Calculated properties

When the hexagonal Pt-Ni compound Pt₅Ni(101̄0) surface (space group No. 189) (d_slab = 8.1 Å) is calculated with PBEsol+DMFT, the max. long-lived d moment (PM state) is 0.469 μB, the largest instantaneous d-electron local moment is 1.062 μB and the effective mass enhancement is 1.270.
When the tetragonal potassium magnesium tin telluride K₂MgSnTe₄(100) surface (space group No. 121) (d_slab = 12.8 Å) is calculated with r2SCAN, the surface energy per unit area is 0.20 J/m2.
When a neutral Hf-on-Si antisite (Hf(Si)) (next to 3 Hf, 1 Nb, 9 Si and 1 Ti) in orthorhombic hafnium titanium niobium silicide Hf₂TiNbSi₈ (space group No. 21) (36 atoms per supercell) is calculated with r2SCAN, the average outward relaxation of the first-neighbor shell around the defect is 0.027 angstrom and the maximum host-atom displacement Δr_max is 0.204 angstrom.
When a neutral In self-interstitial (Inᵢ) in tetragonal Ca-In-Bi compound Ca₂InBi₅ (space group No. 139) (32 atoms per supercell) is calculated with LDA, the D(E) averaged from about 0.4 eV below to about 0.4 eV above EF is 0.479 states/eV per atom.
When trigonal CHfTeZr (space group No. 164) is calculated with PBEsol, the calculated VBM–CBM gap is 0.00 eV.
When the hexagonal Co-In compound CoIn(101̄0) surface (space group No. 191) (d_slab = 10.4 Å) is calculated with HSE06 (remark: doubtful: it includes the strain energy of another functional's geometry), the surface energy per unit area is 1.15 J/m2.
We ran G0W0+BSE on orthorhombic HKS (space group No. 26) and found that its lowest direct exciton binding energy is 1.453 eV, its lowest bright exciton energy is 4.631 eV, its onset of the high-absorption region (α ≥ 10/μm) is 4.476 eV, its spectral reflectance at 589 nm is 5.235 % and its refractive index at 589 nm is 1.593.
We ran BEEF-vdW on a neutral Al-on-Pd antisite (Al(Pd)) (site 3 of 4) in tetragonal Zr-Pd-Al compound Zr₂Pd₉Al (space group No. 123) (24-atom supercell, referenced to the pure elements) (remark: doubtful: it includes the strain energy of another functional's geometry) and found that its defect formation energy is 1.04 eV.
We ran LDA on a Pb atom occupying an In lattice site (Pb(In)) in trigonal Al₅AsInN₅ (space group No. 156) (substituted fraction x = 1/4) (remark: doubtful: it includes the strain energy of another functional's geometry) and found that its energy of substitution is 1.01 eV.
We ran r2SCAN on the tetragonal tin platinum oxide SnPtO₄(110) surface (space group No. 109) (d_slab = 4.6 Å) and found that its ionisation energy is 6.93 eV.
When the (110) surface of YAu4 (space group C2/m) (10.6 Å film) is calculated with LDA, the D(E) averaged from about 0.2 eV below to about 0.2 eV above EF is 0.360 states/eV per atom.
We ran r2SCAN on Nb6C5N (space group P-31m) and found that its unit-cell parameter a is 5.354 angstrom, its c is 5.370 angstrom, its ρ is 7.865 g/cm^3, its average nearest-neighbor distance is 2.227 angstrom and its minimum interatomic distance is 2.221 angstrom.
We ran PET-OMat-S (machine-learned potential) on Al substituting for Pt (site 2 of 3) in Y2Pt4NiGa3 (space group C222) (1 in 12) and found that its energy of substitution is 0.79 eV.
When Al2Zr2TeSe (space group P4mm) is calculated with r2SCAN, the ρ is 5.571 g/cm^3, the average nearest-neighbor distance is 2.688 angstrom, the Te–neighbour distance averaged over the 9 closest atoms is 3.063 angstrom and the Se–neighbour distance averaged over the 9 closest atoms is 3.024 angstrom.
We ran LDA on the trigonal Mg-Rh-Ag compound Mg₄Rh₂Ag₃(101̄0) surface (space group No. 164) (d_slab = 7.7 Å) and found that its calculated VBM–CBM gap is 0.00 eV.
When the monoclinic Pd-Sn compound Pd₅Sn(110) surface (space group No. 12) (d_slab = 10.8 Å) is calculated with r2SCAN, the electron work function is 4.73 eV.
When a N atom occupying a C lattice site (N(C)) in hexagonal CGe₃Mo₅ (space group No. 193) (substituted fraction x = 1/4) is calculated with PBEsol, the D(E) averaged from about 0.4 eV below to about 0.4 eV above EF is 0.719 states/eV per atom.
When a (100) film of TiMn2Ga3 (about 8 Å thick ({110} on the underlying tetragonal axes), with Sn for the outermost Ga) is calculated with r2SCAN (remark: doubtful), the magnetization M is 0.98 μB/atom.
We ran optB86b-vdW on the tetragonal magnesium cadmium zinc oxide Mg₂CdZnO₄(100) surface (space group No. 121) (d_slab = 11.8 Å) and found that its CBM depth below vacuum is 6.07 eV.
When a neutral W vacancy (site 3 of 3) in V2W3CN4 (space group P3m1) (40-atom cell) is calculated with r2SCAN, the average outward relaxation of the first-neighbor shell around the defect is 0.041 angstrom and the maximum host-atom displacement Δr_max is 0.104 angstrom.
We ran PBEsol on the (100) surface of RuRhCo (space group I4mm) (9.2 Å film) and found that its surface energy per unit area is 2.97 J/m2.
We ran HSE06+D3 on rhombohedral zirconium sulfide ZrS₂ (space group No. 166) and found that its unit-cell parameter a is 3.664 angstrom, its c is 18.39 angstrom, its ρ is 3.621 g/cm^3, its average nearest-neighbor distance is 2.556 angstrom and its Zr–neighbour distance averaged over the 6 closest atoms is 2.556 angstrom. In experiments on ZrS2 (hexagonal, P-3m1), the density is 3.87 g/cm³.
When the (110) surface of CoCu2Al2 (space group I4mm) (8.4 Å film) is calculated with r²SCAN+rVV10 (remark: doubtful: it includes the strain energy of another functional's geometry), the surface energy per unit area is 1.65 J/m2.
When CaInF6 (space group Fm-3m) is calculated with PET-MAD-S 1.6 (machine-learned potential), the bulk modulus is 56 GPa.